NiCu$_{2}$ [I4/mmm] by MACE-MPA-0 (machine-learned potential) → ΔE$_{f}$ 0.01 eV/atom